Computed values

[r2SCAN+rVV10] Cu2HgSiS4 [Pmn21], (110) surface: surface energy γ = 0.42 J m-2
[DFT (r2SCAN)] ScTlTe2(0001) surface [#166]: surface energy γ = 0.20 J m-2
[DFT (r2SCAN)] Nb [Pm-3n], (221) surface: surface energy γ = 2.30 J m-2 [lab value: Nb (Im-3m): mean surface energy = 2.1 J/m² (high temperature, near melting point)]
[DFT (r2SCAN)] Al12Th(111) surface [#139]: surface energy γ = 1.02 J m-2
[DFT (r2SCAN)] Mg2HgZnS4 [I-42m], (114) surface: surface energy γ = 0.62 J m-2
[DFT (r2SCAN)] monoclinic ScSr2SbO6(111) surface: surface energy γ = 1.43 J m-2
[DFT (r2SCAN)] Ni12Tm2As7(11-20) surface [#174], non-spin-polarized: surface energy γ = 1.33 J m-2
[r2SCAN+U] Ni2Gd2O5(100) surface [#46] (remark: perhaps lowered by a distortion): surface energy γ = 1.10 J m-2
[r2SCAN+rVV10] SnBe2GeP4(101) surface [#82]: surface energy γ = 1.20 J m-2
[DFT (r2SCAN)] CaY2Se4 [P2/m], (001) surface: surface energy γ = 0.52 J m-2
[DFT (r2SCAN)] Pd9Ta2Zr(114) surface [#139]: surface energy γ = 2.10 J m-2
[DFT (r2SCAN)] bct tin(110) surface [#139]: surface energy γ = 0.37 J m-2 [lab value: Sn (I41/amd): mean surface energy = 0.673 J/m² (at melting point, in vacuum, zero creep)]
[DFT (r2SCAN)] Zn3Hf5(104) surface [#123]: surface energy γ = 1.91 J m-2
[DFT (r2SCAN)] Cr2W(114) surface [#139]: surface energy γ = 3.24 J m-2
[DFT (r2SCAN)] AuLa2(013) surface [#62]: surface energy γ = 0.92 J m-2
[DFT (r2SCAN)] GaLa3O6(131) surface [#36]: surface energy γ = 1.09 J m-2